formula; symmetry; method; result
Sb4Se3Te3; Pm; MACE-MPA-0+D3(BJ) (machine-learned potential); "polycrystalline shear modulus in the Voigt-Reuss-Hill approximation 17.14 GPa; Hill Young's modulus EH 44.50 GPa; Poisson's ratio (Voigt–Reuss–Hill average) 0.298"
ordered Mg₀.₅Zn₀.₅SnO₂; P4/mmm; MACE-MPA-0 (machine-learned potential); "polycrystalline shear modulus in the Voigt-Reuss-Hill approximation 14.80 GPa; Hill Young's modulus EH 42.33 GPa; maximum zone-centre vibrational frequency of the computational cell 224.8 cm^-1"